First-principles data

Task: estimate the rev-vdW-DF2//r2SCAN+rVV10 result for tetrakis(dimethylamido)molybdenum adsorbed on a full inhibitor layer of acetic acid (bound by AcOH → C2H3O2* + ½ H2; 7.4 per nm²), less one molecule per cell, on clean (110) surface of tungsten (lateral cell area: 1.48 nm²) (remark: not checked against measurements).
Answer: molecular adsorption energy (negative if bound) -0.38 eV

Task: estimate the ωB97M-V//r2SCAN+rVV10 result for dicarbonyl(cyclopentadienyl)(ethyl)ruthenium adsorbed on a full inhibitor layer of (dimethylamino)trimethylsilane (bound by SiMe3(NMe2) + H* → SiC3H9* + C2H7N; 0.7 per nm²) on methylated amorphous SiO2 with 2.8 × 10¹⁴ Si-CH3/cm² and 1.4 × 10¹⁴ OH/cm² (SiOCH model) (lateral cell area: 1.45 nm²) (remark: not checked against measurements; one patch of a glass that a learned potential made; the slab may have a lower form).
Answer: molecular adsorption energy (negative if bound) -0.70 eV

Q: What does r2SCAN+rVV10 give for MoF6 adsorbed on TiC(100) (clean surface) (lateral cell area: 1.21 nm²) (remark: not checked against measurements)?
A: The molecular adsorption energy (negative if bound) is -2.95 eV.

Task: estimate the rev-vdW-DF2//r2SCAN+rVV10 result for butanal adsorbed on amorphous WO3 with 4.1 OH/nm² (model of the native oxide on W) (lateral cell area: 1.46 nm²) (remark: not checked against measurements; one patch of a glass that a learned potential made).
Answer: molecular adsorption energy (negative if bound) -0.99 eV

Task: estimate the HSE06-D3(BJ)//r2SCAN+rVV10 result for MoO2Cl2 adsorbed on a full inhibitor layer of (dimethylamino)trimethylsilane (bound by SiMe3(NMe2) + H* → SiC3H9* + C2H7N; 2.0 per nm²) on β-phase Si3N4(0001) covered by 6.0 OH and 6.0 NH per nm² (lateral cell area: 1.50 nm²) (remark: not checked against measurements; the slab has a lower form).
Answer: molecular adsorption energy (negative if bound) -0.50 eV

Task: estimate the rev-vdW-DF2//r2SCAN+rVV10 result for bis(ethylcyclopentadienyl)ruthenium adsorbed on a full inhibitor layer of iodoethane (bound by EtI → C2H5* + I*; 2.7 per nm²), less one molecule per cell, on clean (111) surface of copper (lateral cell area: 1.48 nm²) (remark: not checked against measurements).
Answer: molecular adsorption energy (negative if bound) -0.93 eV

Q: What does rev-vdW-DF2//r2SCAN+rVV10 give for (cyclopentadienyl)tris(dimethylamido)hafnium adsorbed on a full inhibitor layer of ethanethiol (bound by EtSH → C2H5S* + ½ H2; 6.3 per nm²) on bare Ru(0001) (1.57 nm² cell) (remark: not checked against measurements)?
A: The molecular adsorption energy (negative if bound) is -0.54 eV.

Q: What does optB88-vdW//r2SCAN+rVV10 give for tetrakis(tert-butoxo)hafnium adsorbed on a full inhibitor layer of butylphosphonic acid (bound by BuPO3H2 + OH* → PC4H10O3* + H2O; 3.3 per nm²) on amorphous HfO2 with 6.7 OH/nm² (lateral cell area: 1.19 nm²) (remark: not checked against measurements; crowded by its periodic images; one patch of a glass that a learned potential made)?
A: The molecular adsorption energy (negative if bound) is -1.40 eV.

Q: What does HSE06-D3(BJ)//r2SCAN+rVV10 give for bis(cyclopentadienyl)ruthenium adsorbed on AlN(0001), with NH2 on three in four of the top Al atoms and NH3 on the rest (1.00 nm² cell) (remark: not checked against measurements; the polar slab has an unscreened field)?
A: The molecular adsorption energy (negative if bound) is -0.59 eV.

Task: estimate the r2SCAN+rVV10 result for H2 adsorbed on bare C54 TiSi2(001) surface (lateral cell area: 1.57 nm²) (remark: not checked against measurements; the slab has a lower form).
Answer: molecular adsorption energy (negative if bound) -0.43 eV

Q: What does r2SCAN+rVV10 give for MoCl5 adsorbed on a full inhibitor layer of (dimethylamino)trimethylsilane (bound by SiMe3(NMe2) + H* → SiC3H9* + C2H7N; 3.0 per nm²), less one molecule per cell, on hydroxylated m-ZrO2(-111), bridging OH coverage 4.5 nm⁻² (lateral cell area: 1.33 nm²) (remark: not checked against measurements; includes a rearrangement of the surface)?
A: The molecular adsorption energy (negative if bound) is -1.95 eV.

Task: estimate the rev-vdW-DF2//r2SCAN+rVV10 result for SnCl4 adsorbed on amorphous Al2O3 with 7.2 OH/nm² (lateral cell area: 1.11 nm²) (remark: not checked against measurements; one patch of a glass that a learned potential made; the slab has a lower form).
Answer: molecular adsorption energy (negative if bound) -1.24 eV

Task: estimate the optB88-vdW//r2SCAN+rVV10 result for 1,2,4-triazole adsorbed on bare Mo(110) (1.12 nm² cell) (remark: not checked against measurements).
Answer: molecular adsorption energy (negative if bound) -2.04 eV

Q: What does optB88-vdW//r2SCAN+rVV10 give for MoO2Cl2 adsorbed on a full inhibitor layer of 3-hexyne (bound by hexyne + H* → C6H11*; 2.7 per nm²) on amorphous TiO2 with 4.1 OH/nm² (lateral cell area: 1.46 nm²) (remark: not checked against measurements; one patch of a glass that a learned potential made)?
A: The molecular adsorption energy (negative if bound) is -0.69 eV.

Q: What does optB88-vdW//r2SCAN+rVV10 give for MoCl5 adsorbed on a full inhibitor layer of butanethiol (bound by BuSH + OH* → C4H9S* + H2O; 4.1 per nm²), less one molecule per cell, on amorphous MoO3 with 4.1 × 10¹⁴ OH/cm² (model of Mo native oxide) (lateral cell area: 1.46 nm²) (remark: not checked against measurements; one patch of a glass that a learned potential made)?
A: The molecular adsorption energy (negative if bound) is -1.11 eV.

Q: What does optB88-vdW//r2SCAN+rVV10 give for TiCl4 adsorbed on a full inhibitor layer of acetic acid (bound by AcOH → C2H3O2* + ½ H2; 5.6 per nm²) on bare TiN(100) (1.78 nm² cell) (remark: not checked against measurements; the adsorbed precursor is ionized, so this holds only at about one per cell)?
A: The molecular adsorption energy (negative if bound) is -0.75 eV.

Task: estimate the HSE06-D3(BJ)//r2SCAN+rVV10 result for HfCl4 adsorbed on a full inhibitor layer of acetylacetone (enol) (bound by Hacac + OH* → C5H7O2* + H2O; 2.8 per nm²) on OH-covered wurtzite CoO(0001) (5.7 bridging OH/nm²) as a model for the native oxide on Co (lateral cell area: 1.40 nm²) (remark: not checked against measurements; includes a rearrangement of the surface).
Answer: molecular adsorption energy (negative if bound) -2.38 eV

Task: estimate the rev-vdW-DF2//r2SCAN+rVV10 result for tetrakis(dimethylamido)hafnium adsorbed on a full inhibitor layer of acetylacetone (enol) (bound by Hacac + OH* → C5H7O2* + H2O; 3.1 per nm²) on amorphous Ta2O5 with 4.7 OH/nm² (lateral cell area: 1.27 nm²) (remark: not checked against measurements; one patch of a glass that a learned potential made; the slab has a lower form).
Answer: molecular adsorption energy (negative if bound) -0.74 eV

Q: What does optB88-vdW//r2SCAN+rVV10 give for tetrakis(dimethylamido)molybdenum adsorbed on Cu2O(100) with bridging OH at an areal density of 5.6/nm², standing in for copper's native oxide (lateral cell area: 1.43 nm²) (remark: not checked against measurements)?
A: The molecular adsorption energy (negative if bound) is -1.16 eV.